Simulation summary

We ran r²SCAN+rVV10 on one Xe atom in SiO2 (amorphous, ordinary density, from bond switching) (most stable site in a single supercell, center 3.22 Å from the nearest unperturbed host atom, shortest guest–host distance d(Xe–O) = 3.28 Å, static) (remark: the glass is a bond-switching model) and found that its Bader charge of Xe is 0.04 e, its largest displacement of an atom of the glass is 0.07 Å and its strain energy of the glass is 0.01 eV.